Computed values

Crystal; System; Functional; Remark; Core-level C 1s binding energy (from the vacuum level of the adsorbate-free surface, calibrated to one measured line) [eV]
amorphous InGaZnO₄ surface at a coverage of 6.9 OH per nm²; "C atom (in C5HF6O2; bonded to O and 2 C; one of 2 alike) of reacted hexafluoroacetylacetone (enol) (split into C5HF6O2 (on Ga) and H (on O)), θ = 0.86 nm⁻²"; PBEsol ΔSCF on r²SCAN+rVV10 geometries; "its lab check passed, but had no case like this; one small patch, and a learned potential made the glass; the surface is metastable, as it has a lower form; other products may be lower; less sure, as electrons probably drifted into a level that the hole pulls down"; 292.37